| crystal | symmetry | system | theory | result |
|---|---|---|---|---|
| NaLiSeO4(100) surface | I-4, No. 82 | film thickness 7.9 Å | TASK | electron affinity 1.76 eV |
| ordered In3Se1.5S2.5 | R3m, No. 160 | nitrogen-on-sulfur substitution (site 1 of 3), 1/10 substitution | DFT-PBEsol | density of states within about 0.4 eV of the Fermi level 0.187 states/eV per atom |